First-principles data

[LAK on r2SCAN geometries] InGaZnO4 with an amorphous structure, O atom (bonded to 1 In, 1 Ga and 2 Zn; 2.60 Å from the defect) at interstitial H (charge -1; as H on metal; nearest metals Ga at 1.6 Å, In at 2.5 Å, In at 2.8 Å, In at 3.1 Å and Ga at 3.2 Å) (remark: such values missed their lab check; a learned potential made the glass; usually not the lowest form at this charge; the sign means little, as η is near 1): electric quadrupole coupling constant C_Q of the O-17 nucleus = -1.86 MHz